{"formula": "RhAl2Cu2", "sg": "P4/n, No. 85", "case": "SL with (m, n) = (2, 2)", "xc": "r2SCAN", "formation energy [eV per atom]": -0.44}
{"formula": "Sc2AgMg", "sg": "Cmcm, No. 63", "xc": "MS2", "remark": "doubtful: it includes the strain energy of another functional's geometry", "formation energy [eV per atom]": -0.17}
{"formula": "Hf2Sn", "sg": "I4/mcm", "xc": "r2SCAN", "formation energy [eV per atom]": -0.33}
{"formula": "Ba2Ag2BiSb", "sg": "P-6m2", "case": "1 + 1 superlattice", "xc": "PBEsol", "formation energy [eV per atom]": -0.73}
{"formula": "CdTiAl2", "sg": "P4/mmm", "xc": "PBEsol", "bulk modulus B0 [GPa]": 106}
{"formula": "LiIr2Si", "sg": "Fm-3m, No. 225", "xc": "LDA", "volume per atom [Å^3/atom]": 11.8}
{"formula": "Sb2S2Te", "case": "2D slab, parallel bilayer, S-on-Te stacking", "xc": "r2SCAN+rVV10", "interlayer binding energy of the bilayer [J m⁻²]": 0.291}
{"formula": "La2Se3", "sg": "P21/m", "xc": "TPSSh", "computed electronic band gap [eV]": 1.22, "measured": "La2Se3 (I-43d): band gap 2.3 eV"}
{"formula": "Ta5Ru", "sg": "C2/m, No. 12", "xc": "SCAN+rVV10", "remark": "doubtful: it includes the strain energy of another functional's geometry", "formation energy [eV per atom]": -0.23}
{"formula": "TaCoPtAl", "sg": "Pmma, No. 51", "xc": "EAM (force field)", "modulus of rigidity (Hill average) [GPa]": 50.62, "Young's modulus (Voigt–Reuss–Hill average) [GPa]": 138.3, "maximum phonon frequency at Γ (simulation cell) [cm-1]": 318.2, "VRH Poisson's ratio": 0.366, "longitudinal sound velocity vl (polycrystalline) [km s⁻¹]": 4.304, "S-wave velocity of the polycrystalline material [km s⁻¹]": 1.980}
{"formula": "In2SeS", "sg": "P4/mmm", "case": "1 + 1 superlattice", "xc": "r2SCAN", "mean density of states in a window of roughly ±0.4 eV centred on EF [states/eV per atom]": 0.412}
{"formula": "VZnAlGa", "sg": "Pmm2, No. 25", "case": "SL with (m, n) = (4, 4)", "xc": "r2SCAN", "average distance between Al and its 12 nearest neighbours [angstrom]": 2.721}